{"compound": "gas-phase ion-pair formation e⁻ + SnCl2(SMe2) → SnCl2⁻ + Me2S⁺ + e⁻", "method": "CCSD(T)//ωB97X-D3(BJ)", "remark": "not checked against measurements", "thermochemical threshold at 0 K [eV]": 7.90}
{"compound": "gas-phase dissociative ionization e⁻ + SnCl2(NHMe2) → SnCl(NHMe2) + Cl⁺ + 2 e⁻", "method": "CCSD(T)//ωB97X-D3(BJ)", "remark": "not checked against measurements", "thermochemical threshold at 0 K [eV]": 17.07}
{"compound": "gas-phase dissociative ionization e⁻ + CoCp(CO)(SMe2) → Co(CO)(SMe2) + Cp⁺ + 2 e⁻", "method": "ωB97M-V//ωB97X-D3(BJ)", "remark": "not checked against measurements; the double hybrid and the other functionals disagree; a ground state's spin is unsure", "thermochemical threshold at 0 K [eV]": 11.37}
{"compound": "the gas-phase ion-pair formation e⁻ + Mn(EtCp)(OH) → Mn(OH)⁺ + EtCp⁻ + e⁻", "method": "r²SCAN-D4//ωB97X-D3(BJ)", "remark": "not checked against measurements", "thermochemical threshold at 0 K [eV]": 8.99}
{"compound": "reaction MgH(NiPr2)(g) + e⁻ → MgH⁺(g) + NiPr2(g) + 2e⁻", "method": "r²SCAN-D4//ωB97X-D3(BJ)", "remark": "not checked against measurements", "thermochemical threshold at 0 K [eV]": 9.92}
{"compound": "gas-phase dissociative electron attachment e⁻ + CuF(hfac) → Cu(hfac)⁻ + F", "system": "hfac: hexafluoroacetylacetonato", "method": "PBE0-D3(BJ)//ωB97X-D3(BJ)", "remark": "not checked against measurements", "thermochemical threshold at 0 K [eV]": 2.17}
{"compound": "gas-phase dissociative electron attachment e⁻ + La(NH2)(NMe2)2 → La(NH2)(NMe2) + NMe2⁻", "method": "ωB97M-V//ωB97X-D3(BJ)", "remark": "not checked against measurements", "thermochemical threshold at 0 K [eV]": 3.05}
{"compound": "gas-phase dissociative ionization e⁻ + Cr(C2Me2)(CO)4 → Cr(C2Me2)(CO)3 + CO⁺ + 2 e⁻", "system": "C2Me2: 2-butyne", "method": "B2GP-PLYP-D3(BJ)//ωB97X-D3(BJ)", "remark": "not checked against measurements; a ground state's spin is unsure", "thermochemical threshold at 0 K [eV]": 16.17}
{"compound": "gas-phase dissociative electron attachment e⁻ + HfCl2(NEtMe) → HfCl2⁻ + NEtMe", "method": "CCSD(T)//ωB97X-D3(BJ)", "remark": "not checked against measurements", "thermochemical threshold at 0 K [eV]": 2.74}
{"compound": "the gas-phase dissociative electron attachment e⁻ + Sc(NCO)3 → Sc(NCO)2⁻ + NCO", "method": "CCSD(T)//ωB97X-D3(BJ)", "remark": "not checked against measurements; spin-contaminated", "thermochemical threshold at 0 K [eV]": 3.69}
{"compound": "the gas-phase dissociative ionization e⁻ + MnCp(C2Me2)(CO) → MnCp(C2Me2) + CO⁺ + 2 e⁻", "system": "C2Me2: 2-butyne", "method": "ωB97M-V//ωB97X-D3(BJ)", "remark": "not checked against measurements; a ground state's spin is unsure", "thermochemical threshold at 0 K [eV]": 14.47}
{"compound": "gas-phase dissociative electron attachment e⁻ + ZrF3(NMe2) → ZrF2(NMe2)⁻ + F", "method": "CCSD(T)//ωB97X-D3(BJ)", "remark": "not checked against measurements", "thermochemical threshold at 0 K [eV]": 5.97}